Calculations on neutral Al on the As site (site 1 of 8) in ordered In0.25Al0.75BAs2 (Cm) (48-atom cell, from the pure elements) with PET-OMat-S (machine-learned potential) yield a formation energy of 2.30 eV.

With DFT (PBEsol), we obtain for S-site As (site 2 of 2) in a sheet of ZrS2I2 (1 in 12) a net spin moment of the cell of 1 μB and a largest spin moment on one atom of 0.169 μB.

With DFT (r2SCAN), we obtain for Ti3Ta2C5(010) surface (Immm) (6.5 Å film) a calculated band gap of 0.00 eV.

With DFT (r2SCAN), we obtain for a neutral W vacancy (site 3 of 4) in W2TaN3 (P3m1) (48-atom cell, from the pure elements) a formation energy of 0.53 eV.

Calculations on ordered Sr0.5Ca0.5Si0.25Ge0.75N (Pm) with N12 yield a formation energy of -0.53 eV per atom.

Calculations on ordered Cd0.6Hg0.4S0.4Se0.6 (R3m) with DFT (LDA) (remark: doubtful: it includes the strain energy of another functional's geometry) yield a formation energy of -0.43 eV per atom.

Calculations on a (010)-oriented film of Rh5V (about 11 Å thick, with Ir for the outermost Rh) with DFT (PBEsol) yield a mean distance to the nearest neighbour of 2.570 Å, a height between the outermost atoms of 9.220 Å and a distance from a replaced site to the nearest atom of the rest of the film of 2.511 Å.

Calculations on Co2Cu2Al3 (I4mm) with MGGAC yield a density of states within about 0.4 eV of the Fermi level of 0.423 states/eV per atom, a spin polarisation near the Fermi level of -26.13 % and a largest spin moment on one atom of 1.213 μB.